DFT results

| Formula | Space group | System | experiment | Theory | Result |
|---|---|---|---|---|---|
| As2 P1 Si3 | - | 2D form | - | r2SCAN+D3(BJ) | calculated electronic band gap 1.74 eV |
| ZrPtSi | F-43m | (110) surface, 6.4 Å film | - | PET-OMat-S+D3(BJ) (machine-learned potential) | γ_surf 2.36 J m⁻² |
| Al1 Cu1 | P4/mmm, tetragonal | - | Al1 Cu1 (body-centered orthorhombic): density = 5.13 g/cm³ | DFT (PBEsol) | unit-cell parameter a 2.793 Å; lattice parameter c 3.353 Å; mass density 5.748 g/cm3; mean NN distance 2.591 Å; shortest interatomic distance 2.591 Å |
| As1 In3 P2 | I-4m2, tetragonal | neutral As monovacancy, 30-atom supercell | - | DFT (PBEsol) | mean outward displacement of first-shell atoms from the defect site -0.364 Å; maximum displacement of a host atom from its unrelaxed position 0.439 Å |